First-principles data

When thermal ALD of RhSi on Si-terminated MnP-type RhSi(011) (b < a < c) using RhH(PF3)4 followed by Si3H8 (doses: 10 Pa for 2 s then 100 Pa for 10 s, with 5 s purges) is calculated with a mean-field microkinetic model on r²SCAN+rVV10//rev-vdW-DF2 (worse than guessing on published processes) (remark: this model missed its lab check; growth from the precursor alone may be false; no growth of RhSi, with solid SiP favoured; that may be false, as this functional puts deposition too far uphill), the net Rh growth per cycle (200 °C) is 0.00 atoms/nm² and the net Si growth per cycle (200 °C) is 0.00 atoms/nm².

We ran ωB97M-V//ωB97X-D3(BJ) on gaseous RuCp (name: (cyclopentadienyl)ruthenium) and found that its change in the cation's energy on relaxing from the neutral's geometry is -0.09 eV.

We ran transition-state theory on optB88-vdW//r²SCAN+rVV10 on the reaction Ru(EtCp)2 → C14H17Ru* + H* (by C-H scission; Ru(EtCp)2 = bis(ethylcyclopentadienyl)ruthenium) on amorphous WO3 with 4.1 OH per nm² (a model of tungsten's native oxide) (1.46 nm² cell, gas at 10 Pa) (remark: r2SCAN+rVV10 missed its lab check on sticking probabilities; a higher saddle may lie on the way; an unconfirmed saddle; an upper limit; one patch of a glass that a learned potential made; with estimated vibrations) and found that its log10 of the rate constant of the reaction from the adsorbed state in s⁻¹ (250 °C) is -2.6.

When the complexation of aqueous [Zr(OH)4(H2O)2] by C2H4O2 to form [Zr(C2H3O2)(OH)3(H2O)2] with loss of H2O (ligand, in any protonation state: acetate) is calculated with PBE0-D3(BJ)/SMD//B3LYP-D4 with no outer waters (remark: not checked against measurements, and ωB97M-V/SMD's mean absolute error on binding constants is 8.1 log units), the log10 of the equilibrium constant at 25 °C is 5.5.